r2SCAN+rVV10 run on amorphous SiO2 surface with an OH density of 4.1 nm⁻², reaction [C4H12NSi]* + CoCp(CO)2 → [C4H12NSi]Co(C5H5)(CO)* + CO (CoCp(CO)2 = dicarbonyl(cyclopentadienyl)cobalt) at a full inhibitor layer of bis(dimethylamino)dimethylsilane (bound by SiMe2(NMe2)2 + H* → SiC4H12N* + C2H7N; 2.1 per nm²), less one molecule per cell,, 1.45 nm² surface unit cell (remark: not checked against measurements; one patch of a glass that a learned potential made; the reference layer relaxed to a lower form; the slab has a lower form) finished: apparent activation energy relative to the separated reactants = 1.25 eV, activation energy E_a referenced to the adsorbed state = 1.92 eV, ΔE_rxn (separated reactants → adsorbed products) = 1.14 eV, ΔE_rxn (separated reactants → separated products) = 1.31 eV
optB88-vdW//r2SCAN+rVV10 run on amorphous HfO2 surface with an OH density of 6.7 nm⁻², reaction C5H10F3OSi* + H* → C5H11F3OSi at a full inhibitor layer of (dimethylamino)dimethyl(3,3,3-trifluoropropyl)silane (bound by SiMe2(C2H4CF3)(NMe2) + H* → SiC5H10F3* + C2H7N; 1.7 per nm²), 1.19 nm² surface unit cell (remark: r2SCAN+rVV10 missed its lab check on layers' densities and losses; one patch of a glass that a learned potential made) finished: energy barrier to reaction = 0.76 eV, reaction energy with products adsorbed = 0.70 eV, overall reaction energy to the desorbed, non-interacting products = 2.42 eV, desorption energy of the gaseous by-product = 1.73 eV
r2SCAN+rVV10 run on bare Ru(0001), reaction Cu(dmap)2 → Cu(dmap)* + dmap* (Cu(dmap)2 = bis(1-dimethylamino-2-propoxo)copper), 1.57 nm² cell finished: q_Bader of the reacting Cu atom at the transition state = 0.60 e, q_Bader of the reacting O atom at the transition state = -1.10 e, q_Bader of the reacting N atom at the transition state = -1.04 e
transition-state theory on r2SCAN+rVV10 run on Si(100)-(2×1), with one OH and one H on each dimer, and every OH on the same side of the row, reaction O-H* + Hf(MeCp)2Me(OMe) → O-Hf(MeCp)2(OMe)* + CH4 (Hf(MeCp)2Me(OMe) = methoxo(methyl)bis(methylcyclopentadienyl)hafnium), 1.18 nm² cell, gas at 10 Pa (remark: this method missed its lab check on sticking probabilities; with estimated vibrations) finished: log10 of the prefactor of the reaction from the adsorbed state in s⁻¹ at 250 °C = 10.7, common logarithm of the forward reaction rate coefficient (per second, from the adsorbed state) at 250 °C = 5.3
transition-state theory on r2SCAN+rVV10 (no better than guessing on published processes) run on clean Ru(0001) compared with amorphous HfO2 with an OH density of 6.7 nm⁻², initial uptake of tetrakis(ethylmethylamido)hafnium with no inhibitor, P_prec = 10 Pa (remark: this method missed its lab check on sticking probabilities; first steps on ideal surfaces, not a film's selectivity; one patch of a glass that a learned potential made; this approach missed its lab check on selectivity; uptake on HfO2 may be too high; uptake on Ru(0001) may be too high) finished: lg of the substrate-to-substrate uptake rate ratio, Ru(0001) divided by HfO2, T = 150 °C = 0.0, lg of the substrate-to-substrate uptake rate ratio, Ru(0001) divided by HfO2, T = 250 °C = 0.0, lg of the substrate-to-substrate uptake rate ratio, Ru(0001) divided by HfO2, T = 350 °C = 0.0
transition-state theory on r2SCAN+rVV10 run on bare Cu(111), reaction C5H7N2* + H2 → IMe + H* at a full inhibitor layer of 1,3-dimethylimidazol-2-ylidene (bound by IMe → C5H7N2* + ½ H2; 3.4 per nm²), 1.48 nm² cell, gas at 10 Pa (remark: this method missed its lab check on layers' densities and losses; a higher saddle may lie on the way; the loss may only thin the layer) finished: common logarithm of the net per-site reaction rate in s⁻¹ at 150 °C, competition from other reactions ignored = -4.9, common logarithm of the net per-site reaction rate in s⁻¹ at 250 °C, competition from other reactions ignored = -3.4, common logarithm of the net per-site reaction rate in s⁻¹ at 350 °C, competition from other reactions ignored = -2.3, common logarithm of the net per-site reaction rate in s⁻¹ at 450 °C, competition from other reactions ignored = -1.6
transition-state theory on optB88-vdW//r2SCAN+rVV10 run on clean (100) surface of TiN, reaction Mo(CO)6 → Mo(CO)5* + CO* at a full inhibitor layer of 1,3-dimethylimidazol-2-ylidene (bound by IMe → C5H7N2* + ½ H2; 3.4 per nm²), cell footprint 1.78 nm², gas pressure set to 10 Pa (remark: not checked against measurements; a product has no bond to the surface, and might desorb; an unconfirmed saddle; its electronic state is in doubt; with estimated vibrations) finished: lg(k_rev/s⁻¹), T = 250 °C = 9.1
transition-state theory on rev-vdW-DF2//r2SCAN+rVV10 run on amorphous Ta2O5 with 4.7 OH per nm², carrying the product of O-H* + MoOF4 → O-MoOF3* + HF, reaction MoOF3* + H2 → MoHF3(OH)*, 1.27 nm² cell, gas at 10 Pa (remark: not checked against measurements; one patch of a glass that a learned potential made; the precursor's own reaction is doubtful; the product can fall back, so it assumes a further step that takes 1 s; the slab has a lower form; with estimated vibrations) finished: common logarithm of the net per-site reaction rate in s⁻¹ at 150 °C, competition from other reactions ignored = -24.7, common logarithm of the net per-site reaction rate in s⁻¹ at 250 °C, competition from other reactions ignored = -21.9, common logarithm of the net per-site reaction rate in s⁻¹ at 350 °C, competition from other reactions ignored = -20.0, common logarithm of the net per-site reaction rate in s⁻¹ at 450 °C, competition from other reactions ignored = -18.6